First-principles data

orthorhombic SrCuO$_{2}$, [001] axis strained by -3.6%, remaining dimensions unchanged / CHGNet 0.3.0 (machine-learned potential) / E$_{strain}$: 10.31 meV/atom / σ (uniaxial, tension positive): -7.030 GPa
Mg$_{2}$Sc$_{2}$Li (#139), +3% (100) biaxial strain / r²SCAN / E$_{strain}$: 7.933 meV/atom / mean biaxial stress (tension positive): 1.987 GPa
InGa4N2As3 (R3m), +1.2% uniaxial strain along [11-20] / PBEsol / E$_{strain}$: 0.730 meV/atom / σ (uniaxial, tension positive): 0.974 GPa
Ba2LaTaO6 (R-3), +0.75% uniaxial strain along [1-100] / PBEsol / E$_{strain}$: -0.837 meV/atom / σ (uniaxial, tension positive): 0.528 GPa
ordered In$_{0.8}$Ga$_{0.2}$Sb$_{0.4}$As$_{0.6}$ (#8), (100) biaxial strain, ε$_{∥}$ = +1%, ε$_{⊥}$ = 0 / GAM / E$_{strain}$: 1.647 meV/atom / mean biaxial stress (tension positive): 0.872 GPa
TiCu$_{5}$ (#216), [110] axis strained by +1.5%, remaining dimensions unchanged / EAM (force field) / E$_{strain}$: 1.586 meV/atom / σ (uniaxial, tension positive): 2.473 GPa
Pb4STe3 (R-3m), +3% biaxial strain in the (0001) plane / GFN1-xTB (tight binding) / E$_{strain}$: 12.31 meV/atom / mean biaxial stress (tension positive): 2.328 GPa
Pb$_{4}$SnSe$_{3}$Te$_{2}$ (#107), (001) biaxial strain, ε$_{∥}$ = +2%, ε$_{⊥}$ = 0 / PET-OMAD-S (machine-learned potential) / E$_{strain}$: 8.633 meV/atom / mean biaxial stress (tension positive): 2.174 GPa